Simulation summary

crystal, space group, system, method, remark, result
As2Ga3N, No. 156, on the lattice of Ga3NSb2, GGA-PBE, -, electronic DOS in a window of about ±0.2 eV centered on the Fermi energy 0.142 states/eV per atom
AlCCrNb, No. 187, +1.6% biaxial strain in the (11-20) plane, optB88-vdW, -, electronic DOS in a window of about ±0.2 eV centered on the Fermi energy 0.735 states/eV per atom; E(ε) − E(0) 7.027 meV atom⁻¹; average in-plane stress (tensile positive) 5.284 GPa
O2V(R), -, +1.6% biaxial strain in the (100) plane, GGA-PBEsol, -, electronic DOS in a window of about ±0.2 eV centered on the Fermi energy 0.518 states/eV per atom; spin polarization near the Fermi level 92.72 %; largest on-site spin moment 1.035 μ_B; E(ε) − E(0) 4.494 meV atom⁻¹; average in-plane stress (tensile positive) 4.937 GPa
WMoRu6, P-6m2, "+2% biaxial strain in the (0001) plane, other dimensions held", GGA-PBE, -, electronic DOS in a window of about ±0.2 eV centered on the Fermi energy 1.049 states/eV per atom
Pt3S2Se4, No. 12, "-2.4% uniaxial strain along [010], other dimensions held", LDA, -, electronic DOS in a window of about ±0.2 eV centered on the Fermi energy 0.172 states/eV per atom
Co2FeSi6, No. 164, "+2% uniaxial strain along [0001], other dimensions held", GGA-PBEsol, -, electronic DOS in a window of about ±0.2 eV centered on the Fermi energy 0.529 states/eV per atom; uniaxial normal stress (compression negative) 5.359 GPa
AsMn2SbO6, R3m, +1.5% biaxial strain in the (0001) plane, GGA-PBE, -, electronic DOS in a window of about ±0.2 eV centered on the Fermi energy 0.154 states/eV per atom; spin polarization near the Fermi level 100 %; largest on-site spin moment 3.739 μ_B; E(ε) − E(0) 3.941 meV atom⁻¹; average in-plane stress (tensile positive) 3.364 GPa
MoN2W, No. 25, +2% biaxial strain in the (010) plane, GGA-PBE, -, electronic DOS in a window of about ±0.2 eV centered on the Fermi energy 0.560 states/eV per atom; ⟨v_F⟩ 5.136 10⁵ m/s; E(ε) − E(0) 15.65 meV atom⁻¹; average in-plane stress (tensile positive) 11.85 GPa
Al2CoNi, No. 10, "+1.5% biaxial strain in the (010) plane, other dimensions held", GGA-PBE, -, electronic DOS in a window of about ±0.2 eV centered on the Fermi energy 0.688 states/eV per atom; ⟨v_F⟩ 3.395 10⁵ m/s; spin polarization near the Fermi level -40.70 %; largest on-site spin moment 0.841 μ_B; E(ε) − E(0) 5.508 meV atom⁻¹; average in-plane stress (tensile positive) 4.738 GPa
CSi7, Amm2, -, GGA-PBEsol, -, electronic DOS in a window of about ±0.2 eV centered on the Fermi energy 0.110 states/eV per atom; G_VRH 62.12 GPa; VRH-averaged elastic modulus E 155.0 GPa; Poisson's ratio ν_H in the Hill approximation 0.247; empirically estimated Vickers hardness 9.380 GPa; polycrystalline P-wave velocity 8.598 km/s
Ga2SbBN4, P-6m2, -, GGA-PBEsol, -, electronic DOS in a window of about ±0.2 eV centered on the Fermi energy 0.236 states/eV per atom
Th2In, I4/mcm, -, GGA-PBEsol, -, electronic DOS in a window of about ±0.2 eV centered on the Fermi energy 0.999 states/eV per atom
Cu3NPd, No. 221, +1.5% biaxial strain in the (110) plane, rSCAN, -, electronic DOS in a window of about ±0.2 eV centered on the Fermi energy 0.095 states/eV per atom
γ′-Co3Nb, -, -, SCAN, -, electronic DOS in a window of about ±0.2 eV centered on the Fermi energy 0.703 states/eV per atom; ⟨v_F⟩ 3.063 10⁵ m/s
Hf3ZrC2N2, Pm, +1% uniaxial strain along [001], RPBE, -, electronic DOS in a window of about ±0.2 eV centered on the Fermi energy 0.249 states/eV per atom
Se2TaTe2V, No. 187, on the lattice of TaNbSe2Te2, r²SCAN, -, electronic DOS in a window of about ±0.2 eV centered on the Fermi energy 0.727 states/eV per atom; spin polarization near the Fermi level 15.04 %; largest on-site spin moment 1.367 μ_B
TiMo, R-3m, at 6 GPa, AM05, -, electronic DOS in a window of about ±0.2 eV centered on the Fermi energy 1.212 states/eV per atom; ⟨v_F⟩ 4.414 10⁵ m/s
Ni3Sn2Bi2, Cm, -, LDA, "doubtful: the k-mesh, or the interpolation on it, may be too coarse", electronic DOS in a window of about ±0.2 eV centered on the Fermi energy 0.442 states/eV per atom
CGePb2, No. 115, -, GGA-PBEsol, -, electronic DOS in a window of about ±0.2 eV centered on the Fermi energy 0.317 states/eV per atom; elastic modulus C11 63.06 GPa; elastic modulus C12 63.69 GPa; elastic modulus C13 49.54 GPa; elastic modulus C33 65.29 GPa; elastic modulus C44 23.14 GPa
TiS2, P-3m1, +2.4% biaxial strain in the (0001) plane, GFN1-xTB (tight binding), doubtful: it relaxed to a cell whose proportions differ from the given one's by over 8%, electronic DOS in a window of about ±0.2 eV centered on the Fermi energy 0.449 states/eV per atom; ⟨v_F⟩ 0.976 10⁵ m/s; E(ε) − E(0) 7.873 meV atom⁻¹; average in-plane stress (tensile positive) 2.746 GPa
As2GaSb, No. 115, -, GGA-PBE, -, electronic DOS in a window of about ±0.2 eV centered on the Fermi energy 0.478 states/eV per atom; ⟨v_F⟩ 5.435 10⁵ m/s
AuPdSn8, No. 21, +1.6% uniaxial strain along [010], GGA-PBEsol, -, electronic DOS in a window of about ±0.2 eV centered on the Fermi energy 0.400 states/eV per atom; E(ε) − E(0) 1.192 meV atom⁻¹; uniaxial normal stress (compression negative) 0.843 GPa
Cu2LaSb4Y, No. 99, +2.4% biaxial strain in the (110) plane, r²SCAN+rVV10, -, electronic DOS in a window of about ±0.2 eV centered on the Fermi energy 0.273 states/eV per atom; average in-plane stress (tensile positive) 3.355 GPa
NbS2Te2W, -, 2D sheet, r²SCAN, -, electronic DOS in a window of about ±0.2 eV centered on the Fermi energy 0.539 states/eV per atom